Task: estimate the r2SCAN on r2SCAN+rVV10 geometries result for a surface Pd atom (bonded to 9 Pd, and to N of the adsorbate; 0.1 Å above the adsorbate-free surface's top heavy atom; one of 2 alike) beside intact adsorbed SiMe2(NMe2)2 on bare (111)-oriented palladium surface (surface concentration Γ = 0.95 nm⁻²).
Answer: Q_Bader of Pd (ground state) 0.09 e and Bader charge of Pd with the core hole (hole charge included) 0.24 e

Task: estimate the r2SCAN result for amorphous W₅₀Si₂₀N₃₀ with one W atom replaced by Pd (mean of the per-site values) (remark: a learned potential made the glass).
Answer: Bader charge on the Pd atom -0.26 e, Pd Bader volume 16.3 Å³, local moment on the Pd atom 0 μB and NN distance around Pd 2.10 Å